First-principles data

formula  space group  method  result
LaGe  Cmcm  r2SCAN  5d orbital population per La atom (occupied states) 2.2; occupied La 5d band center relative to the Fermi level -1.91 eV; 4f orbital population per La atom (occupied states) 0.1; occupied La 4f band center relative to the Fermi level -1.51 eV; 4s orbital population per Ge atom (occupied states) 1.3; occupied Ge 4s band center relative to the Fermi level -8.26 eV
Sr3Ag2Al9  Immm  r2SCAN  4d orbital population per Ag atom (occupied states) 9.8; occupied Ag 4d band center relative to the Fermi level -5.54 eV; 3p orbital population per Al atom (occupied states) 2.5; occupied Al 3p band center relative to the Fermi level -2.71 eV